Ni4In5Sn3 [P-43m] by SCAN (remark: doubtful: the k-mesh, or the interpolation on it, may be too coarse) → D(E) averaged from about 0.4 eV below to about 0.4 eV above E_F 0.432 states/eV per atom
AuLi [Pmma] by BEEF-vdW (remark: doubtful: it relaxed to a cell whose proportions differ from the given one's by over 8%) → D(E) averaged from about 0.4 eV below to about 0.4 eV above E_F 0.228 states/eV per atom, highest Γ-point phonon frequency of the simulation cell 332.2 1/cm
Ni5Ge [P2/m] by r2SCAN meta-GGA (remark: doubtful: the cells may be in different spin or electronic states, so their differences needn't come from the stated change) → D(E) averaged from about 0.4 eV below to about 0.4 eV above E_F 0.857 states/eV per atom
CdSnBi2 [I-42d] by WC → D(E) averaged from about 0.4 eV below to about 0.4 eV above E_F 0.172 states/eV per atom
Mn6InGaC2 [Fm-3m] by r2SCAN meta-GGA → D(E) averaged from about 0.4 eV below to about 0.4 eV above E_F 0.487 states/eV per atom, spin polarisation near the Fermi level -35.21 %, highest Γ-point phonon frequency of the simulation cell 627.3 1/cm, largest on-site spin moment 3.197 Bohr magnetons, formation energy referenced to the Pm-3m phases of Mn3InC and Mn3GaC 6.989 meV/atom
Y2NO [C2/m] by r2SCAN meta-GGA → D(E) averaged from about 0.4 eV below to about 0.4 eV above E_F 0.249 states/eV per atom
CdSnSe2 [C2/m] by HSE06 hybrid DFT → D(E) averaged from about 0.4 eV below to about 0.4 eV above E_F 0.128 states/eV per atom
Fe3GaSi2 [P6/mmm], -1.6% biaxial strain in the (0001) plane by r2SCAN+SOC → D(E) averaged from about 0.4 eV below to about 0.4 eV above E_F 0.336 states/eV per atom, largest on-site spin moment 1.930 Bohr magnetons, maximum absolute site-resolved orbital moment m_orb 0.041 Bohr magnetons
Hf2TiMnAl3 [P6mm] by DFT-LDA → D(E) averaged from about 0.4 eV below to about 0.4 eV above E_F 0.822 states/eV per atom, spin polarisation near the Fermi level 12.70 %, largest on-site spin moment 1.910 Bohr magnetons
V5WN6 [P-62m] by DFT (PBEsol) → D(E) averaged from about 0.4 eV below to about 0.4 eV above E_F 0.244 states/eV per atom, G_H 290.7 GPa, VRH Young's modulus 691.0 GPa, highest Γ-point phonon frequency of the simulation cell 705.9 1/cm, ν_VRH 0.189, polycrystalline longitudinal sound velocity 9.523 km/s
Ge5C [P21], +1.5% uniaxial strain along [010] by MS2 → D(E) averaged from about 0.4 eV below to about 0.4 eV above E_F 0.251 states/eV per atom
MgHg3Ir2Cu6 [R3m] by BEEF-vdW → D(E) averaged from about 0.4 eV below to about 0.4 eV above E_F 0.435 states/eV per atom, formation energy referenced to the R-3m phases of Mg2IrCu3 and Hg2IrCu3 -16.72 meV/atom